Calculated properties

With DFT (r2SCAN), we obtain for CaHgSi [Cmcm, orthorhombic] a unscreened plasma energy of free electrons of 4.72 eV, a least unscreened plasma energy over polarisations of 3.26 eV, a lowest plasmon of 11.78 eV, a sunlight absorbed by an opaque piece of 46 %, a daylight through a 10 nm film of 28 % and a width of hyperbolic range of 0.00 eV. Calculations on La₁₂Ni₆Bi [Im3̄, cubic] with DFT (r2SCAN) yield a unscreened plasma energy of free electrons of 1.96 eV, a lowest plasmon of 10.74 eV, a plasmonic quality −ε1/ε2 at 633 nm of 0.16, a sunlight absorbed by an opaque piece of 40 %, a daylight through a 10 nm film of 29 % and a mean interband ε2 from 800 to 2500 nm of 43. Calculations on IrPt₄Zn₅ [P4/mmm, tetragonal] with DFT (r2SCAN) yield a unscreened plasma energy of free electrons of 6.65 eV, a least unscreened plasma energy over polarisations of 6.59 eV, a lowest plasmon of 16.88 eV, a plasmonic quality −ε1/ε2 at 633 nm of 0.53, a sunlight absorbed by an opaque piece of 33 % and a daylight through a 10 nm film of 32 %. With DFT (r2SCAN), we obtain for CaY₂Ag [P4mm, tetragonal] a unscreened plasma energy of free electrons of 2.67 eV, a least unscreened plasma energy over polarisations of 1.34 eV, a lowest plasmon of 11.05 eV, a plasmonic quality −ε1/ε2 at 633 nm of 0.29, a sunlight absorbed by an opaque piece of 43 % and a daylight through a 10 nm film of 34 %.